DFT results

compound; symmetry; functional; result
CsTl5Bi2; Immm; r²SCAN+rVV10; "Vzz(Cs) -5.27 ×10²¹ V/m²; EFG asymmetry (Cs) 0.30; magnitude of CQ(Cs) 0.437 MHz; highest pure quadrupole resonance frequency of cesium 0.093 MHz; Vzz(Bi) 19.2 ×10²¹ V/m²; EFG asymmetry (Bi) 0.82"
Y3Ga4Si2; C2/m; r2SCAN; "Vzz(Si) -1.35 ×10²¹ V/m²; EFG asymmetry (Si) 0.37"